Computed values

Zr2FePd(110) (P4/mmm), 4.5 Å slab; DFT (r2SCAN); mean distance to the nearest neighbour: 2.592 Å; distance between the film's outermost nuclei: 2.371 Å; shortest distance between two atoms: 2.542 Å
CoNi2Si6(100) (C2/m), 7.6 Å slab; DFT (PBEsol); density of states within about 0.2 eV of the Fermi level: 0.268 states/eV per atom